PBEsol predicts that perovskite (BaZrO3)_8 containing 1 substitutional Mg at Ba positions (stress-free, space group Amm2) (remark: not checked against measurements) has a lowest zone-center optical phonon frequency of the 40-atom cell without LO-TO splitting of 71 cm^-1 and a frequency of the highest zone-center optical mode (40 atoms per cell, no LO/TO splitting) of 788 cm^-1.
r2SCAN+rVV10 gives the band of the antisymmetric N-C stretch of CH3 bonded to N (mixed with the rock of CH3 bonded to N; one mode per cell) at the reacting site after the step SiMe3* → SiMe2* + Me* (earlier: SiMe3(NMe2) dissociates at its bond to NMe2) on bare Ru(0001) (1.0 nm² cell) (remark: not checked against measurements; the product may have lower forms) an IR intensity per cell with the field normal to the surface of 0.0 km/mol.
r2SCAN+rVV10 gives the reaction OH* → O* + H* (decomposition of an adsorbed fragment; the group's H moves to a surface N atom that is three or more bonds from its site, and its O atom bonds to a surface Al atom that is two bonds from its site) at two bonded surface atoms (Al-OH and N-H) on otherwise clean AlN(10-10) (A_cell = 1.23 nm²) (remark: not checked against measurements) a reaction energy ΔE of 0.16 eV.
DD-r2SCAN gives the (Zr(Si) + Al(Si)) complex in alpha-quartz SiO2 (spin-polarized, total moment 1 μB at charge state 0 and 0 μB at charge state -1) (remark: the pair isn't bound at some charges; such values missed their lab check) a vertical emission energy for radiative electron capture at charge state 0 of 5.46 eV, a vertical photoionization energy for electron emission from charge state -1 of 8.79 eV, a vertical luminescence energy for valence-band hole capture, initial defect charge -1 of 1.79 eV and a vertical photoionization energy for hole emission from charge state 0 of 5.12 eV.
r2SCAN on HSE06 geometries predicts that the (Cd(Ga) + As(N)) complex in GaN (charge 0, spin 1/2, about Cs symmetry, nucleus: Ga with 3 N at 1.92 to 1.94 Å and 1 As at 2.28 Å, 2.28 Å from the atom with the most spin) has an e²qQ/h for ⁶⁹Ga of 16.1 MHz and a local spin population from Voronoi analysis of 0.006 electrons.
r2SCAN+rVV10 gives the reaction Cu(acac)2 → Cu(acac)* + acac* (dissociative adsorption) on bare Mo(110) surface (in-plane supercell area 1.12 nm²) (remark: not checked against measurements; a bond of the adsorbed molecule has already changed) an E_ads of the unreacted molecule (negative = bound) of -5.87 eV.
LC-ωPBE-D3(BJ)/SMD//B3LYP-D4 with no outer waters gives the complex formation equilibrium [V(H2O)6]³⁺ + C3H2O4²⁻ ⇄ [V(C3H2O4)(H2O)4]⁺ + 2 H2O in aqueous medium (ligand, in any protonation state: malonate) (remark: the same calculation in ωB97M-V/SMD missed its lab check; the method's mean absolute error on like measurements is 10.4 log units) a lg K for complex formation at 25 °C of 26.4.
rev-vdW-DF2 gives an ordered monolayer of the carboxylic acid C19H38O2 (R-COOH → RCOO* + ½ H2, R = octadecyl) on uncoated RuAl(110) substrate (grafting density 3.19 molecules/nm², 2 per simulation cell) (remark: this kind of calculation missed its lab check; r2SCAN+rVV10's magnetism here may be an artefact; such changes were mostly too negative) a work function shift ΔΦ on coating of -1.07 eV.
r2SCAN on HSE06 geometries predicts that the (La(Al) + C(Al)) complex in alpha-Al2O3 (charge -2, spin 1/2, about C1 symmetry, nucleus: Al with 6 O at 1.78 to 2.05 Å, 2.8 Å from the atom with the most spin) (remark: the isotropic part lacks core polarization) has an a_iso(²⁷Al) of 37.0 MHz and an axial part b of the aluminum-27 hyperfine interaction (A∥ = A_iso + 2b) of 2.90 MHz.
r2SCAN gives a Ga atom (bonded to 5 O; 3.51 Å from the defect) at an O vacancy holding one H (charge -1; as H on metal; the missing O was bonded to 3 Ga; nearest metals Ga at 1.6 Å, Ga at 1.7 Å, Ga at 2.1 Å, Ga at 3.2 Å and Ga at 3.6 Å) in amorphous Ga-Zn oxide (Ga:Zn = 5:1) (remark: such values missed their lab check; a learned potential made the glass; metals trap two of the electrons) a ⁷¹Ga quadrupole coupling C_Q (eQV_zz/h) of 21.9 MHz and an EFG asymmetry parameter η of 0.71.
LAK on r2SCAN geometries predicts that a Zn atom (bonded to 4 O; 2.97 Å from the defect) at an O vacancy (charge +2; the missing O was bonded to 1 In, 2 Ga and 1 Zn; nearest metals In at 2.0 Å, Ga at 2.3 Å, Zn at 2.4 Å, Ga at 2.4 Å and In at 2.7 Å) in amorphous indium gallium zinc oxide with an atomic ratio of In:Ga:Zn = 1:3:2 (remark: such values missed their lab check; a learned potential made the glass; includes a lasting rearrangement of the glass; the sign means little, as η is near 1) has a ⁶⁷Zn quadrupole coupling C_Q (eQV_zz/h) of 16.0 MHz.
r2SCAN+rVV10 gives a shorted capacitor of polar (Pca21) Hf0.5Zr0.5O2 (001) between Au(111) electrodes (8 cation planes thick, ordered alloy, fcc Au strained to fit the film, abrupt single-domain model, polarization counted from cubic fluorite, polarized from bottom to top, with one O moved from the film's outermost layer into the electrode at the bottom interface, one per 79 Å², neutral cell, planes counted from the interface that the polarization points away from) (remark: not checked against measurements; an electrode reconstructed) a Fermi-level-referenced band shift from the defect at cation plane 7 of -0.06 eV and a Fermi-level-referenced band shift from the defect at cation plane 8 of -0.08 eV.